magnesium aluminium oxide spinel (space group Fd-3m), As substitutional on Mg
functional: DD-RSH-CAM
d_NN(As–O) at q = +3: 1.69 Å
As off-site displacement, q = +3: 0.01 Å
d_NN(As–O) at q = +1: 1.98 Å
As off-site displacement, q = +1: 0.00 Å
d_NN(As–O) at q = 0: 1.97 Å
As off-site displacement, q = 0: 0.49 Å

alpha-gallium sesquioxide (space group R-3c), interstitial As
functional: r2SCAN
d_NN(As–O) at q = +3: 1.78 Å
d_NN(As–O) at q = +1: 1.90 Å

bixbyite diindium trioxide, interstitial As
functional: r2SCAN
d_NN(As–O) at q = +5: 1.85 Å
d_NN(As–O) at q = +3: 1.82 Å

cubic dysprosium sesquioxide, As substitutional on O
functional: r2SCAN
d_NN(As–O) at q = +5: 1.78 Å
As off-site displacement, q = +5: 2.23 Å
d_NN(As–O) at q = +3: 1.86 Å
As off-site displacement, q = +3: 2.18 Å
d_NN(As–O) at q = +1: 1.92 Å
As off-site displacement, q = +1: 1.36 Å